First-principles data

Titanium incorporated on the zirconium sublattice in N₂YZr (R-3m) (1 in 7) was studied in HSE06, where its ΔE_sub equals 0.81 eV. As substituting for Si in Sc3Si2 (P4/mbm) (1 in 12) was studied in HSE06, where its ΔE_sub equals -1.09 eV.